r2SCAN run on B1 N1 Ti2 in Cmcm, no. 63 finished: maximum first-shell Ti–neighbour separation r_max = 2.174 Å
PET-OMat-S (machine-learned potential) run on Nb1 Si4 Ti1 in F222, no. 22 finished: bulk modulus = 157 GPa